PBE0-D3(BJ)/SMD//B3LYP-D4 gives the aqueous cleavage of the Sn-O bond of Sn(OH)3-OSi(OH)3 (a cluster model of a silicate of Sn) by F⁻ (3 further explicit waters, etchant at 1 mol/L, a path on which the metal first binds the new group) (remark: this method missed its lab check; the change with temperature is unreliable; the metal has fewer neighbors than in many solids, so may react far more easily than its film; the metal may hold too few waters; ωB97M-V's barriers on metals are below measured ones; forms with a further bridge, which can be much lower, were left out) a log10 of the Eyring rate per bond in s⁻¹ (80 °C, 1 mol/L of etchant) of 8.4.

PBE0-D3(BJ)/SMD//B3LYP-D4 gives Y–O bond scission in YCl2(H2O)-OY(OH)2(H2O), a molecular model of Y2O3, via acidic hydrolysis with H3O⁺ in water (3 further explicit waters, etchant at 1 mol/L, hydrolysis) (remark: this method missed its lab check; the change with temperature is unreliable; the metal has fewer neighbors than in many solids, so may react far more easily than its film; the metal may hold too few waters; ωB97M-V's barriers on metals are below measured ones; forms with a further bridge, which can be much lower, were left out) a log10 of the Eyring rate per bond in s⁻¹ (80 °C, 1 mol/L of etchant) of 5.2 and a log10 of the Eyring rate per bond in s⁻¹ (160 °C, 1 mol/L of etchant) of 6.4.

r²SCAN-D4/SMD//B3LYP-D4 predicts that acid-promoted hydrolysis of the Si–C linkage in Si(OH)2F–CH2SiH3 (model compound for SiC or SiCO) with aqueous H3O⁺ (3 further explicit waters, etchant at 1 mol/L, direct path with no adduct) (remark: this method missed its lab check; the change with temperature is unreliable; probably too high, as the hydronium must stay beside the bond) has a log10 of the Eyring rate per bond in s⁻¹ (80 °C, 1 mol/L of etchant) of -12.3 and a log10 of the Eyring rate per bond in s⁻¹ (160 °C, 1 mol/L of etchant) of -9.3.

ωB97M-V/C-PCM//B3LYP-D4 predicts that HF2⁻-mediated Si–O bond scission in aqueous Si(OH)3-OHf(OH)3 (a molecular model of hafnium silicate) (3 further explicit waters, etchant at 1 mol/L, associative path) (remark: this method missed its lab check; the change with temperature is unreliable; the metal has fewer neighbors than in many solids, so may react far more easily than its film; the metal may hold too few waters; forms with a further bridge, which can be much lower, were left out) has a log10 of the Eyring rate per bond in s⁻¹ (80 °C, 1 mol/L of etchant) of 5.9.

LC-ωPBE-D3(BJ)/SMD//B3LYP-D4 gives the aqueous cleavage of the Ge-N bond of Ge(OH)3-NHGeH3 (a cluster model of germanium oxynitride) by HF2⁻ (3 further explicit waters, etchant at 1 mol/L, associative path) (remark: this method missed its lab check; the change with temperature is unreliable) a log10 of the Eyring rate per bond in s⁻¹ (80 °C, 1 mol/L of etchant) of 6.8.

r²SCAN-D4/SMD//B3LYP-D4 gives Si-N bond breaking by HF2⁻(aq) in SiCN modeled as a Si(OH)3-NHSi(CH3)3 cluster (3 further explicit waters, etchant at 1 mol/L, associative path) (remark: this method missed its lab check; the change with temperature is unreliable; ωB97M-V's Si-N barriers are far below those from measured etch rates) a log10 of the Eyring rate per bond in s⁻¹ (80 °C, 1 mol/L of etchant) of 5.5.

LC-ωPBE-D3(BJ)/SMD//B3LYP-D4 gives the aqueous cleavage of the Si-Si bond of SiH3-SiH3 (a cluster model of silicon) by HCl (3 further explicit waters, etchant at 1 mol/L, its parts already together, direct path with no adduct) (remark: this method missed its lab check; the change with temperature is unreliable) a log10 of the Eyring rate per bond in s⁻¹ (80 °C, 1 mol/L of preassociated etchant) of -8.9.

LC-ωPBE-D3(BJ)/SMD//B3LYP-D4 gives the aqueous oxidation of the Si-Si bond of Si(GeH3)2(OH)-SiH3 (a cluster model of SiGe) by HO2⁻ (3 further explicit waters, etchant at 1 mol/L, multistep oxidation) (remark: this method missed its lab check; the change with temperature is unreliable) a log10 of the Eyring rate per bond in s⁻¹ (80 °C, 1 mol/L of etchant) of 2.0.

ωB97M-V/C-PCM//B3LYP-D4 gives water-induced Ge–N bond breaking at an oxidized germanium nitride surface under aqueous conditions (cluster model: Ge(OH)3-NHGe(OH)3) (3 further explicit waters, in pure water, associative path) (remark: this method missed its lab check; the change with temperature is unreliable) a log10 of the Eyring rate per bond in s⁻¹ (80 °C, in pure water) of 0.9 and a log10 of the Eyring rate per bond in s⁻¹ (160 °C, in pure water) of 1.1.

PBE0-D3(BJ)/SMD//B3LYP-D4 predicts that Mo–O bond cleavage in MoO2(OH)-OMoO2OH (MoO3 cluster model) by HO2⁻ in aqueous solution with the anion's O–O bond left intact (3 further explicit waters, etchant at 1 mol/L, a path on which the metal first binds the new group) (remark: this method missed its lab check; the change with temperature is unreliable; the vibrations don't confirm a saddle; the metal has fewer neighbors than in many solids, so may react far more easily than its film; the metal may hold too few waters; ωB97M-V's barriers on metals are below measured ones; forms with a further bridge, which can be much lower, were left out) has a log10 of the Eyring rate per bond in s⁻¹ (80 °C, 1 mol/L of etchant) of 4.3.

DLPNO-CCSD(T)/CBS//B3LYP-D4 plus ωB97M-V/SMD solvation predicts that the cleavage of the Si-N bond in Si(NH2)2(OH)-NHSiH3 (a Si3N4 model cluster) by aqueous F⁻ (3 further explicit waters, etchant at 1 mol/L, associative path) (remark: this method missed its lab check; the change with temperature is unreliable; ωB97M-V's Si-N barriers are far below those from measured etch rates) has a log10 of the Eyring rate per bond in s⁻¹ (80 °C, 1 mol/L of etchant) of -0.2.

LC-ωPBE-D3(BJ)/SMD//B3LYP-D4 predicts that Si-N bond breaking by acid hydrolysis (H3O⁺ in water, Si3N4 cluster model Si(NH2)3-NH2) (3 further explicit waters, etchant at 1 mol/L, associative path) (remark: this method missed its lab check; the change with temperature is unreliable; ωB97M-V's Si-N barriers are far below those from measured etch rates) has a log10 of the Eyring rate per bond in s⁻¹ (80 °C, 1 mol/L of etchant) of 6.4 and a log10 of the Eyring rate per bond in s⁻¹ (160 °C, 1 mol/L of etchant) of 7.8.